Computed values

Crystal  Symmetry  System  Functional  Remark  Surface energy [J m-2]
orthorhombic BeF2  Cmcm  (131) surface plane  r2SCAN+rVV10  -  0.34
tetragonal Ni6AcLa2B6C3  I4/mmm  (114) surface plane, spin-paired calculation  r2SCAN  -  1.31
Sc4V6C9  Cm  (10-2) surface  r2SCAN  -  1.47
tetragonal RuV2  I4/mmm  (213) surface plane  r2SCAN  -  3.23
rhombohedral NiCoMnTiSb2  R3m  (0001) surface plane  r2SCAN  -  1.33
rhombohedral In3Sc8Ca3S16  R-3m  (0001) surface plane  r2SCAN  -  0.07
CaFe2O4-type La2BaO4  -  (101) surface plane  r2SCAN  -  0.88
orthorhombic Zr4HgSr23O32  Amm2  (011) surface plane  r2SCAN  -  0.63
orthorhombic AgSi2P3  Cmc21  (010) surface plane  r2SCAN+rVV10  -  0.82
triclinic RuZr6O  P-1  (110) surface plane  r2SCAN  -  1.80
tetragonal TiThO4  I41/amd  (310) surface plane  r2SCAN  -  0.96
Ga13Al14Ge2As27  R3  (10-17) surface  r2SCAN  may be polar  1.00
orthorhombic HgBaTe2  Pca21  (210) surface plane  r2SCAN+rVV10  -  0.43
monoclinic NbTeCl  C2/m  (100) surface plane  r2SCAN+D4  -  0.12
orthorhombic W2TaAl2LiN6  C2221  (130) surface plane  r2SCAN  -  2.65
monoclinic PdCd7Hg8O16  P21/c  (001) surface plane  r2SCAN  -  0.41
HfNi3  I4/mmm  (114) surface, no spin  r2SCAN  -  2.47
triclinic TcSn4Hg3Ag7LiTe8Se8  P1  (001) surface plane  r2SCAN+rVV10  -  0.38
rock salt MgSe  -  (100) surface plane  r2SCAN  -  0.40
trigonal Os2ThP2  P3221  (10-11) surface plane  r2SCAN  -  1.50
orthorhombic Ir2BeO4  Pnma  (010) surface plane  r2SCAN  -  1.79
Os2ZrSi  Fm-3m  (311) surface  r2SCAN  -  2.32
hexagonal Ge2TeSe  P63mc  (10-10) surface plane  r2SCAN  -  0.25
tetragonal In2Mg29Te32  P-42m  (101) surface plane  r2SCAN+rVV10  may be polar  0.48